First-principles data

LAK on r2SCAN geometries run on Mg-substituted AlAs (F-43m, 1.56% Mg occupancy on the Al site, 3.4×10²⁰ cm⁻³), periodic array of neutral dopants, at the undoped r2SCAN lattice, no spin-orbit coupling (remark: the same calculation in HSE06 missed its lab check) finished: theoretical change in the band gap on doping (between the host-like band edges) = -0.036 eV
r2SCAN on r2SCAN+rVV10 geometries run on hexagonal 2H-MoSe2 (P63/mmc) with Mo sites 4.17% occupied by Fe (6.7×10²⁰ dopants/cm³), bulk layered crystal, periodic array of neutral dopants, at the undoped r2SCAN+rVV10 lattice, site symmetry mm2, no spin-orbit coupling (remark: not checked against measurements; another form is close in energy, and other methods may prefer it; other states lie between the host-like edges) finished: theoretical change in the band gap on doping (between the host-like band edges) = -0.037 eV
LAK on r2SCAN geometries run on 2H-CdS (P6₃mc) doped with In at 6.25% of the Cd sites (1.2×10²¹ In per cm³), periodic array of neutral dopants, at the undoped r2SCAN+rVV10 lattice, no spin-orbit coupling (remark: the same calculation in HSE06 missed its lab check) finished: theoretical change in the band gap on doping (between the host-like band edges) = -0.166 eV
TASK on r2SCAN geometries run on wurtzite CdSe (P63mc) with In on 1.39% of the Cd sites (2.4×10²⁰ cm⁻³), periodic array of neutral dopants, at the undoped r2SCAN+rVV10 lattice, no spin-orbit coupling (remark: the same calculation in HSE06 missed its lab check) finished: theoretical change in the band gap on doping (between the host-like band edges) = -0.064 eV
HSE06 on r2SCAN geometries run on Si-substituted AlSb (F-43m, 3.12% Si occupancy on the Sb site, 5.4×10²⁰ cm⁻³), periodic array of neutral dopants, at the undoped r2SCAN+rVV10 lattice, no spin-orbit coupling (remark: this method missed its lab check) finished: theoretical change in the band gap on doping (between the host-like band edges) = -0.044 eV
LAK on r2SCAN geometries run on InN:C (P6₃mc) with [C] = 4.5×10²⁰ cm⁻³ (1.39% of In sites), periodic array of neutral dopants, at the undoped r2SCAN lattice, site symmetry m, no spin-orbit coupling (remark: the same calculation in HSE06 missed its lab check) finished: theoretical change in the band gap on doping (between the host-like band edges) = -0.051 eV
HSE06 on r2SCAN geometries run on P-4m2 phase of InAlP2 in which cadmium substitutes for 12.5% of the indium atoms (1.4×10²¹ dopants per cm³), ordered alloy, periodic array of neutral dopants, at the undoped r2SCAN lattice, no spin-orbit coupling (remark: this method missed its lab check) finished: theoretical change in the band gap on doping (between the host-like band edges) = -0.074 eV
LAK on r2SCAN geometries run on Zn2SnO4 (P4122) with Cl on 6.25% of the O sites (3.1×10²¹ cm⁻³), periodic array of neutral dopants, site beside 3 Zn and 1 Sn, at the undoped r2SCAN lattice, no spin-orbit coupling (remark: the same calculation in HSE06 missed its lab check) finished: theoretical change in the band gap on doping (between the host-like band edges) = 0.073 eV
LAK on r2SCAN geometries run on P-4m2 phase of InAlP2 in which zinc substitutes for 12.5% of the indium atoms (1.4×10²¹ dopants per cm³), ordered alloy, periodic array of neutral dopants, at the undoped r2SCAN lattice, no spin-orbit coupling (remark: the same calculation in HSE06 missed its lab check) finished: theoretical change in the band gap on doping (between the host-like band edges) = -0.007 eV
LAK on r2SCAN geometries run on 4H-SiC (P63mc) at a substitutional O doping level of 7.6×10²⁰/cm³ (1.56% of Si lattice sites), periodic array of neutral dopants, site beside 4 C (hexagonal), at the undoped r2SCAN lattice, site symmetry m, no spin-orbit coupling (remark: not checked against measurements; another form is close in energy, and other methods may prefer it; other states lie between the host-like edges) finished: theoretical change in the band gap on doping (between the host-like band edges) = -0.012 eV
DFT-r2SCAN run on Ge-doped BAs (F-43m, 3.12% of As sites substituted, 1.1×10²¹ cm⁻³), periodic array of neutral dopants, at the undoped r2SCAN lattice, no spin-orbit coupling (remark: the same calculation in HSE06 missed its lab check) finished: theoretical change in the band gap on doping (between the host-like band edges) = -0.067 eV
DFT-r2SCAN run on F_O-doped α-Ga2O3 (R-3c) at 2.08% O-site occupancy (1.3×10^21 cm^-3), periodic array of neutral dopants, at the undoped r2SCAN lattice, no spin-orbit coupling (remark: the same calculation in HSE06 missed its lab check) finished: theoretical change in the band gap on doping (between the host-like band edges) = -0.062 eV